DFT results

PET-MAD-S 1.6 (machine-learned potential) predicts that MgTl2F4 in I4/mmm, #139 (remark: without LO-TO splitting) has an ω_max(Γ) of 452 cm-1. DFT (PBEsol) gives ordered Ga0.25Al0.75N in Amm2, #38 (remark: without LO-TO splitting) an ω_max(Γ) of 717 cm-1. rVV10 gives Nb2PdS4Se2 in C2/m, #12 (+1% uniaxial strain along [010], other dimensions held) (remark: without LO-TO splitting) an ω_max(Γ) of 354 cm-1. DFT (PBEsol) gives AlCu2Ba in R-3m, #166 (remark: without LO-TO splitting) an ω_max(Γ) of 320 cm-1.